Computed values

ωB97M-V/SMD//B3LYP-D4 run on the first intermediate in the aqueous cleavage of the Ge-O bond of Ge(OH)3-OGe(OH)3 (a cluster model of GeO2) by H3PO4, 6 further explicit waters, etchant at 1 mol/L, associative path; at this point: adduct finished: Wiberg bond index (WBI) for the Ge-O bond to the departing group = 0.68, intrinsic atomic orbital (IAO) charge on the Ge center = 1.73 e, q_IAO(leaving O) = -0.91 e
ωB97M-V/SMD//B3LYP-D4 run on second transition state (TS2) in the mechanism by which H3PO4 cleaves the Ge–O bond of Ge(OGeH3)2(OH)-OGeH3 (a cluster representing GeO2) in water, 3 further explicit waters, etchant at 1 mol/L, associative path; at this point: 2 H transfers finished: Wiberg bond index (WBI) for the Ge-O bond to the departing group = 0.57, intrinsic atomic orbital (IAO) charge on the Ge center = 1.69 e, q_IAO(leaving O) = -0.91 e
ωB97M-V/SMD//B3LYP-D4 run on third intermediate in the aqueous cleavage of the Ge-O bond of Ge(OH)3-OSiH3 (a cluster model of SiGe's oxide) by water, 2 further explicit waters, in pure water, associative path; at this point: adduct finished: Wiberg bond index (WBI) for the Ge-O bond to the departing group = 0.30, intrinsic atomic orbital (IAO) charge on the Ge center = 1.74 e, q_IAO(leaving O) = -0.85 e
ωB97M-V/SMD//B3LYP-D4 run on the first intermediate in the aqueous cleavage of the Ge-O bond of Ge(OH)3-OSiH3 (a cluster model of SiGe's oxide) by HF, 4 further explicit waters, etchant at 1 mol/L, associative path; at this point: adduct finished: Wiberg bond index (WBI) for the Ge-O bond to the departing group = 0.56, intrinsic atomic orbital (IAO) charge on the Ge center = 1.76 e, q_IAO(leaving O) = -0.99 e, Wiberg bond order (WBO) of the new germanium–fluorine bond = 0.45
ωB97M-V/SMD//B3LYP-D4 run on fourth transition state in the aqueous cleavage of the Ge-O bond of GeF3-OSi(OH)3 (a cluster model of a silicate of Ge) by H3PO4, 3 further explicit waters, etchant at 1 mol/L, associative path; at this point: H transfer finished: Wiberg bond index (WBI) for the Ge-O bond to the departing group = 0.43, intrinsic atomic orbital (IAO) charge on the Ge center = 1.84 e, q_IAO(leaving O) = -0.89 e
ωB97M-V/SMD//B3LYP-D4 run on fourth transition state in the aqueous cleavage of the Ge-O bond of Ge(OH)3-OGe(OH)3 (a cluster model of GeO2) by water, 6 further explicit waters, in pure water, associative path; at this point: Ge-O breaks finished: Wiberg bond index (WBI) for the Ge-O bond to the departing group = 0.20, intrinsic atomic orbital (IAO) charge on the Ge center = 1.74 e, q_IAO(leaving O) = -0.83 e